First-principles data

A neutral Ga atom on Ge's site in Ge(001)-2x1:H (in-plane supercell area 1.28 nm²) was studied in rev-vdW-DF2//r2SCAN+rVV10 (remark: r2SCAN+rVV10 missed its lab check), where its sixth-layer segregation energy, referenced to the ninth layer, negative if favourable equals 0.01 eV and its segregation energy from the ninth atomic layer to the top atomic layer, with that site's H gone to the gas as ½ H2 (negative if favourable) equals 0.34 eV.
Within one-shot HSE06 on r2SCAN+rVV10 orbitals and geometries, a free-standing (100) film of 5 cation layers cut from tetragonal (P42/nmc) HfO2 (indexed on a 3.6 × 3.6 × 5.2 Å cell, bare) (remark: this method missed its lab check; the k-mesh can miss a band edge) is found to have an ionization energy from the bulk VBM averaged over both surfaces of 6.90 eV.
A Zn atom (bonded to 4 O; 2.34 Å from the defect) at interstitial H (charge -1; as H on metal; nearest metals Zn at 1.7 Å, In at 2.1 Å, Zn at 2.3 Å, Ga at 2.6 Å and In at 3.2 Å) in non-crystalline In–Ga–Zn oxide with [In]:[Ga]:[Zn] = 1:1:2 was studied in r2SCAN meta-GGA (remark: such values missed their lab check; a learned potential made the glass; usually not the lowest form at this charge; the sign means little, as η is near 1), where its ⁶⁷Zn NMR quadrupolar coupling parameter C_Q equals 21.4 MHz and its asymmetry parameter of the nuclear quadrupole interaction equals 0.95.
F at the Σ3(111)[1-10] coherent twin boundary in fcc Cu (Cu-site substitution, solute areal density 1.51 nm⁻²) was studied in r2SCAN + Landauer transport (remark: this method missed its lab check on pure metals' clean boundaries; the solute hardly binds there; the solute's site lies off the boundary plane; may not be converged), where its segregation-induced change in GB specific resistance equals 0.158 fΩ m², its RA equals 0.183 fΩ m², its electron reflection coefficient R (mean) equals 17.0 % and its Landauer conductance divided by cross-sectional area equals 0.9263 ×10¹⁵ S/m².
A Zn atom (neighbours O at 1.90, 1.93, 2.02 and 2.09 Å; nearest metal Zn at 2.88 Å; 2.78 Å from the defect) at interstitial H (charge 0; as H on metal; nearest metals Zn at 1.8 Å, Ga at 2.7 Å, Zn at 2.8 Å, Ga at 3.1 Å and Ga at 3.2 Å) in amorphous InGaZnO4 (cooled at 3 K/ps) was studied in HSE06 on r2SCAN geometries (remark: a learned potential made the glass; the isotropic part lacks core polarization; this form is never the stable one in HSE06), where its a<sub>iso</sub>(⁶⁷Zn) equals -5.0 MHz, its smallest-magnitude ⁶⁷Zn A-tensor principal component equals -4.3 MHz, its ⁶⁷Zn HFC tensor principal value of intermediate magnitude equals -5.2 MHz and its largest-magnitude principal value of the ⁶⁷Zn hyperfine tensor equals -5.5 MHz.
Within rev-vdW-DF2, the reaction CHNH* → HCN* + H* on Si-terminated ZrSi2(021) (axes c < a < b) is found to have a d<sub>TS</sub>(N-H), breaking bond of 1.51 Å, a modulus of the imaginary harmonic frequency of the transition structure on a rigid slab of 991 1/cm, a transition-state net Bader charge of the adsorbate of -1.79 e and a ΔE<sub>ZPE</sub>‡ for the forward reaction of -0.22 eV.
Within rev-vdW-DF2, surface decomposition of SiClF<sub>3</sub>* to SiClF<sub>2</sub>* + F* on the Si termination of Mo<sub>3</sub>Si(110) is found to have a d<sub>TS</sub>(F-Si), breaking bond of 1.88 Å, a modulus of the imaginary harmonic frequency of the transition structure on a rigid slab of 66 1/cm, a transition-state net Bader charge of the adsorbate of -0.83 e and a ΔE<sub>ZPE</sub>‡ for the forward reaction of -0.05 eV.
Within PBE0-D3(BJ)//ωB97X-D3(BJ), the gas-phase reaction Hf(CH3O)(MeCp)2(CH3) + Si(NH2)4 → Hf(NHSi(NH2)3)(CH3O)(MeCp)2 + CH4 (second reactant: a molecular model of an amino group; surface modeled: silicon nitride) (remark: not checked against measurements) is found to have a ΔH‡ (298 K, singlet path, vs. separated reactants) of 69.5 kJ mol⁻¹.
Within transition-state theory on rev-vdW-DF2//r2SCAN+rVV10, HfCl4 adsorbed on a full inhibitor layer of butanal (bound by butanal → C4H7O* + ½ H2; 4.0 per nm²), less one molecule per cell, on bare tungsten(110) (in-plane cell area 1.48 nm²) (remark: not checked against measurements; with estimated vibrations) is found to have an Arrhenius activation energy of molecular desorption at 250 °C of 1.91 eV, a log10 of the rate constant for non-dissociative desorption in s⁻¹ at 150 °C of -4.4, a log10 of the rate constant for non-dissociative desorption in s⁻¹ at 250 °C of -0.1 and a log10 of the rate constant for non-dissociative desorption in s⁻¹ at 350 °C of 2.9.
Within r2SCAN on r2SCAN+rVV10 geometries, a Ti atom (bonded to 4 I, and to 2 O of the surface) of intact adsorbed TiI4 on amorphous SiO2 with 4.1 OH per nm² (coverage 0.69 per nm²) (remark: one small patch, and a learned potential made the glass; the surface is metastable, as it has a lower form) is found to have a Bader atomic charge q(Ti) in the electronic ground state of 1.80 e, an atoms-in-molecules (AIM) charge on Ti with the core vacancy present and its charge counted of 1.47 e and a change in adsorbate Bader electron population from the ground state to the core-hole state (overestimates electron transfer) of 0.13.
gaseous WOCl4(SMe2) (name: tetrachloro(dimethyl sulfide)oxotungsten) was studied in ωB97X-D3(BJ), where its minimum Cl-W-O angle equals 98 deg, its largest ∠Cl–W–O equals 100 deg, its θ(Cl–W–S) equals 81 deg and its θ(O–W–S) equals 179 deg.
Within rev-vdW-DF2, the band of the umbrella of CH3 bonded to Si (one mode per cell) at the reacting site after the step SiH3CH3(g) → SiH2CH3* + H* (at neighbouring atoms of two dimers in one row (bare Si and bare Ge)) on clean, 2×1-reconstructed (001) face of silicon (2.4 nm² per periodic cell) (remark: the product may have lower forms) is found to have a harmonic normal-mode frequency of 1230 1/cm.
Within HSE06 hybrid DFT, H<sub>i</sub> in tausonite (O<sub>3</sub>SrTi) (remark: a lower state may be missing) is found to have a most positive thermodynamically stable charge state of 1 e and a lower limit of the stable charge states of 0.00 e.
the aqueous cleavage of the Si-Ge bond of Si(GeH3)(OH)2-GeH3 (a cluster model of SiGe) by HF with HCl (3 further explicit waters, etchant at 1 mol/L, its parts already together, associative path) was studied in PBE0-D3(BJ)/SMD//B3LYP-D4 (remark: this method missed its lab check), where its G<sub>rel</sub> of the reactant complex (RC) at 25 °C, with the infinitely separated reactants set to zero equals 13.0 kJ mol⁻¹, its Gibbs free energy difference ΔG at 25 °C of transition state 1 (Si-F formation accompanied by H transfer) with respect to the sum of the isolated reactants equals 70.2 kJ mol⁻¹, its Gibbs free energy at 25 °C of adduct intermediate Int1 referenced to the infinitely separated reactants equals 59.0 kJ mol⁻¹, its relative free energy of TS2 at 25 °C (Si-Ge cleavage, separated reactants taken as zero) equals 75.0 kJ mol⁻¹, its ΔG of the second intermediate vs. separated reactants (bond broken, new group bound to the center, 25 °C) equals 60.4 kJ mol⁻¹ and its G(product complex) − G(separated reactants) at 25 °C equals -79.6 kJ mol⁻¹.
Within PBEsol (partly with r2SCAN force constants) + T-matrix and Boltzmann transport, Co<sub>Ga</sub> in wurtzite GaN [P6<sub>3</sub>mc, hexagonal] (1 × 10^20 defects per cm^3, each with charge -1 and 3 unpaired electrons, no scattering by free carriers, mean over crystal directions) (remark: the same calculation in r2SCAN missed its lab check on dopants that give free carriers; the defect's scattering is probably a little low; leaves out scattering by the defect's spin or reorientation) is found to have a lattice thermal conductivity κ<sub>L</sub> at 300 K including only the force-constant perturbation of the defect of 160 W/(m K).
HfCl4 adsorbed on a full inhibitor layer of acetic acid (bound by AcOH + OH* → C2H3O2* + H2O; 5.7 per nm²), less one molecule per cell, on OH-covered wurtzite CoO(0001) (5.7 bridging OH/nm²) as a model for the native oxide on Co (in-plane cell area 1.40 nm²) was studied in transition-state theory on r2SCAN+rVV10 (remark: not checked against measurements; with estimated vibrations), where its Arrhenius activation energy of molecular desorption at 250 °C equals 2.10 eV, its log10(A<sub>des</sub> / s⁻¹) for molecular desorption at 250 °C equals 17.9, its log10 of the rate constant for non-dissociative desorption in s⁻¹ at 150 °C equals -7.1, its log10 of the rate constant for non-dissociative desorption in s⁻¹ at 250 °C equals -2.3 and its log10 of the rate constant for non-dissociative desorption in s⁻¹ at 350 °C equals 0.9.